First-principles data

formula & system & method & remark & vertical CTL (-1 → -2) referenced to the VBM of a-InGaZn$_4$O$_7$ [eV] & ionic relaxation energy in charge state -2 after a vertical transition from charge state -1 [eV] & ΔQ = (Σ m$_i$ ΔR_i²)^½ between charge states -1 and -2 [amu^½ Å] \\
\hline
substitutional Mg on an Hf site near the amorphous HfO$_2$/amorphous InGaZn$_4$O$_7$ interface & 5-coordinated site (all O) in amorphous HfO$_2$, 0.7 Å away from interface 1 & HSE06 & one site in one model; a metastable level; not converged with the cell's size; this method missed its lab check; includes rebonding & 3.28 & 1.76 & 16.8 \\